Simulation summary

r²SCAN gives a F-on-B substitution (F_B) in B27-TiB (1 in 16) an average DOS within approximately ±0.4 eV of the Fermi level of 0.489 states/eV per atom.